Calculated properties

r2SCAN gives orthorhombic vanadium oxymonochloride (VOCl) (Pmmn) a magnetic moment of 0.7 μB/atom. optB88-vdW gives a (110) film of CuZnO₂ (thickness ≈ 8 Å, indexed as {110} in the underlying tetragonal cell, Mg substituted for the outermost Cu) (remark: doubtful: the run may have ended in a false, metastable or unconverged electronic or spin state) a magnetic moment of 0.0 μB/atom. LDA gives monoclinic RhCo(001) surface (C2/m) (slab thickness = 15.8 Å) a magnetic moment of 1.0 μB/atom. LDA+U gives NiO (Fm-3m) (remark: not the ground state) a magnetic moment of 1.0 μB/atom. r2SCAN+rVV10 predicts that cubic FeRu (Fd-3m) (remark: not the ground state) has a magnetic moment of 1.2 μB/atom. HSE06 gives a (10-11)-oriented surface of rhombohedral diiron trioxide (Fe₂O₃) (R-3c) (slab thickness = 5.8 Å) a magnetic moment of 0.9 μB/atom. PBE predicts that orthorhombic FeCoNi(100) surface (Imm2) (slab thickness = 6.2 Å) has a magnetic moment of 1.7 μB/atom. WC predicts that a (001) film of NiCu₆ (t_film ≈ 8 Å, surface ∥ parent {311}_cubic, outermost Cu → Ru) has a magnetic moment of 0.2 μB/atom.